- Y3Sc2AlN6 (yttrium scandium aluminum nitride) (space group C2/m), neutral V_N (site 1 of 2), 36-site supercell, all Δμ = 0 relative to the elemental phases: HSE06 hybrid DFT (remark: doubtful: it includes the strain energy of another functional's geometry) defect formation enthalpy ΔH_f 3.45 eV
- BaNi2Ga2 (space group Cmcm), neutral Ba vacancy, 30-atom cell, from the pure elements: BEEF-vdW (remark: doubtful: it includes the strain energy of another functional's geometry) defect formation enthalpy ΔH_f 2.88 eV
- La2ScPt4Al3 (space group P-4m2), neutral Pt vacancy (site 3 of 3), 30-atom cell, from the pure elements: r2SCAN meta-GGA defect formation enthalpy ΔH_f 3.45 eV
- intermetallic Mg6AuBi2 (space group P-62m), neutral Mg_Bi, 27-site supercell, all Δμ = 0 relative to the elemental phases: PBEsol+SOC defect formation enthalpy ΔH_f 1.42 eV
- AgAu3Cu2Sn2 (space group Pm), neutral Au-on-Cu antisite (next to 2 Ag, 3 Au, 2 Cu and 3 Sn), 32-atom cell, from the pure elements: DFT (PBEsol) defect formation enthalpy ΔH_f -0.16 eV
- intermetallic ZnSn2 (space group Fm-3m), neutral H_i, Sn-rich limit, 24-atom supercell: DFT (PBEsol) defect formation enthalpy ΔH_f 0.98 eV
- InAl2N2As (space group Cm), neutral V_Al (site 1 of 4), 36-site supercell, all Δμ = 0 relative to the elemental phases: HSE06 hybrid DFT (remark: doubtful: it includes the strain energy of another functional's geometry) defect formation enthalpy ΔH_f 3.19 eV
- NbMoS2Se2 (space group P-6m2), neutral V_Mo, 24-site supercell, all Δμ = 0 relative to the elemental phases: vdW-DF-C09 (remark: doubtful: it includes the strain energy of another functional's geometry) defect formation enthalpy ΔH_f 4.94 eV
- Ca2IrCuN (calcium iridium copper nitride) (space group P4/mmm), neutral Cu_i, 30-site supercell, all Δμ = 0 relative to the elemental phases: r2SCAN meta-GGA defect formation enthalpy ΔH_f 1.00 eV
- intermetallic RuNi4 (space group I4/m), neutral V_Ni, Ru-rich limit, 30-atom supercell: optB88-vdW (remark: doubtful: it includes the strain energy of another functional's geometry) defect formation enthalpy ΔH_f 1.53 eV
- ScZr4Se8 (scandium zirconium selenide) (space group R-3m), neutral Zr_Se (4-fold site), 26-site supercell, all Δμ = 0 relative to the elemental phases: DFT-LDA (remark: doubtful: it includes the strain energy of another functional's geometry) defect formation enthalpy ΔH_f 3.79 eV
- NiSO4 (space group Cmcm), neutral Ni_i, 36-site supercell, all Δμ = 0 relative to the elemental phases: DFT (PBEsol) (remark: not the ground state) defect formation enthalpy ΔH_f 2.41 eV